Calculated properties

| formula | space group | system | method | result |
|---|---|---|---|---|
| orthorhombic Zn2NiO4 | Imma | point defect Cd(Zn) (6-fold site), sublattice concentration 1/8 | r²SCAN | density of states within about 0.4 eV of the Fermi level 0.312 states/eV per atom; spin polarisation near the Fermi level 23.89 %; largest spin moment on one atom 0.189 μB |
| triclinic ordered TaWS3.5Te0.5 | P1 | point defect v(W)⁰ (5-fold site), 24 atoms per supercell | LDA | density of states within about 0.4 eV of the Fermi level 0.387 states/eV per atom |
| tetragonal Sc2K2As2O | I4/mmm | point defect Ba(K), sublattice concentration 1/10 | GGA-PBEsol | density of states within about 0.4 eV of the Fermi level 0.108 states/eV per atom |
| monoclinic CoRhRuMo | Pm | point defect v(Mo)⁰ (site 2 of 2), 32 atoms per supercell | vdW-DF2 | density of states within about 0.4 eV of the Fermi level 1.003 states/eV per atom; spin polarisation near the Fermi level -8.39 %; net spin moment of the cell 5.389 μB; largest spin moment on one atom 1.127 μB |